Calculated properties

Formula	Space group	Functional	Imaginary part of the dielectric constant due to interband transitions at 0.5 eV	Imaginary part of the dielectric constant due to interband transitions at 0.75 eV	Imaginary part of the dielectric constant due to interband transitions at 1 eV	Imaginary part of the dielectric constant due to interband transitions at 1.25 eV	Imaginary part of the dielectric constant due to interband transitions at 1.5 eV	Imaginary part of the dielectric constant due to interband transitions at 2 eV
TaRhPdPt	I-4m2	r²SCAN	47	37	31	28	22	20
hcp Ru	P63/mmc	r²SCAN	24	27	43	29	35	58